At the DD-r²SCAN level, a vanadium interstitial defect in Si (spin state with total moment 4 μB for defect charge +1 and 5 μB for defect charge 0) (remark: the spin is unsure; this level is far from its measurements; such values missed their lab check) shows a spectral width of the emission at T = 0 K (e⁻ capture, initial q = +1) of 0.07 eV and a 0 K emission peak width (FWHM) for capture of a VBM hole by the 0 charge state of 0.07 eV.
At the DFT-HSE06 level, As_N-Hᵢ in GaN (net spin moment: 1 μB for charge 0, 0 μB for charge -1, metastable defect configuration for charge 0) (remark: one charge is never the lowest (negative U); such values missed their lab check) shows a 0 K emission peak width (FWHM) for capture of a VBM hole by the -1 charge state of 0.34 eV.
According to HISS, the Auᵢ defect in 4H-SiC [P6₃mc] (net spin moment: 0 μB for charge +1, 1 μB for charge 0, metastable defect configuration for charge +1) (remark: one charge is never the lowest (negative U); such values missed their lab check) has a spectral width of the emission at T = 0 K (e⁻ capture, initial q = +1) of 0.35 eV and a 0 K emission peak width (FWHM) for capture of a VBM hole by the 0 charge state of 0.35 eV.
At the DD-r²SCAN level, the Fe_Hf defect in monoclinic HfO₂ (spin state with total moment 5 μB for defect charge -1 and 4 μB for defect charge -2) (remark: such values missed their lab check) shows a spectral width of the emission at T = 0 K (e⁻ capture, initial q = -1) of 0.56 eV.
At the DFT-HSE06 level, the Au_Si defect in beta-Si₃N₄ (net spin moment: 0 μB for charge -1, 1 μB for charge -2, metastable defect configuration for charge -1) (remark: a lower electronic state was found; such values missed their lab check) shows a spectral width of the emission at T = 0 K (e⁻ capture, initial q = -1) of 0.46 eV and a 0 K emission peak width (FWHM) for capture of a VBM hole by the -2 charge state of 0.46 eV.
According to DD-r²SCAN, v_O-v_Si in α-quartz SiO₂ (spin state with total moment 1 μB for defect charge +1 and 0 μB for defect charge 0) (remark: one charge is never the lowest (negative U); such values missed their lab check) has a spectral width of the emission at T = 0 K (e⁻ capture, initial q = +1) of 0.78 eV.
According to DFT-HSE06, the Os_C defect in cubic diamond (C) (spin state with total moment 1 μB for defect charge +1 and 0 μB for defect charge 0) (remark: such values missed their lab check) has a spectral width of the emission at T = 0 K (e⁻ capture, initial q = +1) of 0.17 eV and a 0 K emission peak width (FWHM) for capture of a VBM hole by the 0 charge state of 0.15 eV.
According to DFT-r2SCAN, the Hg_Zr defect in monoclinic ZrO₂ (net spin moment: 0 μB for charge 0, 1 μB for charge -1, metastable defect configuration for charge 0) (remark: a lower electronic state was found; one charge is never the lowest (negative U); such values missed their lab check) has a spectral width of the emission at T = 0 K (e⁻ capture, initial q = 0) of 0.50 eV.
According to DFT-HSE06, N_O-v_O in InGaZnO₄ [P2/m] (cation-ordered structure, O site coordinated by 2 Ga + 2 Zn (mean distance 1.99 Å) and O site coordinated by 2 Ga + 2 Zn (mean distance 1.99 Å), total magnetic moment 1 μB for q = +2 and 0 μB for q = +1, metastable configuration at q = +2) (remark: the pair isn't bound at some charges; such values missed their lab check) has a spectral width of the emission at T = 0 K (e⁻ capture, initial q = +2) of 0.48 eV.
At the DD-r²SCAN level, the S_O defect in α-Al₂O₃ (spin state with total moment 1 μB for defect charge +1 and 0 μB for defect charge 0) (remark: one charge is never the lowest (negative U); such values missed their lab check) shows a spectral width of the emission at T = 0 K (e⁻ capture, initial q = +1) of 0.76 eV and a 0 K emission peak width (FWHM) for capture of a VBM hole by the 0 charge state of 0.72 eV.
According to DD-r²SCAN, the v_Al defect in AlN (net spin moment: 1 μB for charge -2, 0 μB for charge -3, metastable defect configuration for charge -2) (remark: such values missed their lab check) has a spectral width of the emission at T = 0 K (e⁻ capture, initial q = -2) of 0.59 eV and a 0 K emission peak width (FWHM) for capture of a VBM hole by the -3 charge state of 0.53 eV.
According to HISS, Co on Hf's site in HfZrO4 [Pc] (net spin 3 μB at charge -2 and 2 μB at charge -3) (remark: a lower electronic state was found; the host also self-traps holes; such values missed their lab check) has a 0 K emission peak width (FWHM) for capture of a VBM hole by the -3 charge state of 0.52 eV.